First-principles data

compound & symmetry & case & functional & result \\
\hline
LiBeSb & P63mc & (11-20) surface & r2SCAN+rVV10 & γ_surf 0.8 J m-2 \\
MgAg₆Al₂ & Immm, orthorhombic & - & r²SCAN & calculated Eg 0.0 eV \\
HfNi & Pnma, orthorhombic & - & r²SCAN & rms group velocity of electrons at the Fermi energy 3.37 10⁵ m/s; Drude plasma frequency for E ∥ a 3.22 eV; unscreened plasma frequency along b 3.11 eV; plasma energy along the c direction 3.60 eV \\
Ba₆Ti₄Nb₄O₁₉(001) surface & Cm, monoclinic & - & r²SCAN & γ_surf 0.5 J m-2 \\
ThPd₅Cd₂ & P4/mmm, tetragonal & - & r²SCAN & formation enthalpy -0.7 eV/atom \\
Ni₅O₆ & C2/m, monoclinic & - & HSE & calculated smallest direct band-gap energy Eg,dir 2.20 eV; crystallographic density Dx 6.15 g/cm^3; decomposition energy (negative if stable) 76 meV atom⁻¹ \\
Er6MgGe2S14 & P3 & - & r²SCAN & formation enthalpy -1.8 eV/atom \\
SrVSi₂O₆ & C2/c, monoclinic & - & r2SCAN+U & calculated band gap including spin-orbit coupling 2.63 eV \\
AgAl₂O₄ & P2₁/m, monoclinic & - & GGA-PBEsol & shear modulus μ 48 GPa; tensile modulus 126 GPa \\
MgPd₅Ag₂ & P2/m, monoclinic & - & r²SCAN & magnetic moment 0.0 Bohr magnetons per atom \\
Ca₉Ge₂S₈ & Cm, monoclinic & - & HSE & calculated Eg 1.0 eV \\
Ca4Cu3Ga & Pm & - & r²SCAN & magnetic moment 0.0 Bohr magnetons per atom \\
Al₄Mo₂O₉ & P3̄c1, trigonal & - & r2SCAN+U & magnetic moment 0.0 Bohr magnetons per atom \\
ordered Mg₁.₅Zn₀.₅SbN₃ & P2₁, monoclinic & - & r2SCAN+rVV10 & atomic volume 13 Å³/atom \\
Cs₁₁O₃Te₂ & R3̄c, rhombohedral & - & r2SCAN+rVV10 & formation enthalpy -1.1 eV/atom \\
SnAs7 & R-3m & - & r2SCAN+rVV10 & mean specific surface energy of the Wulff polyhedron 0.49 J m-2; Wulff area ratio A_{hkl}/A_total for the dominant form 32 %; flatness of the Wulff polyhedron 1.87; elongation of the crystal's equilibrium form 1; sphericity of the Wulff shape 0.86; energy of formation of a 5 nm nanocrystal 0.090 eV/atom \\